Simulation summary

Formula; Theory; Remark; Result
gas-phase reaction Ti(NiPr2)(OMe)3 → TiH(OMe)3 + iPrN=CMe2; ωB97M-V//PBE0-D3(BJ); not checked against measurements; "activation enthalpy at 298 K (one step) 167.6 kJ/mol; Gibbs energy of activation at 298 K and 1 bar (one step) 175 kJ/mol; Gibbs energy of activation at 500 K and 1 bar (one step) 177 kJ/mol; Gibbs energy of activation at 700 K and 1 bar (one step) 178 kJ/mol"
the gas-phase reaction Co(EtCp)2 + H2 → Co(EtCp)H + EtCpH; ωB97M(2)//PBE0-D3(BJ); "not checked against measurements; the saddle lies below the separated products; a ground state's spin is unsure; the products need a change of spin; oxidative addition wasn't searched"; activation enthalpy at 298 K (one step, from separated reactants) 173.0 kJ/mol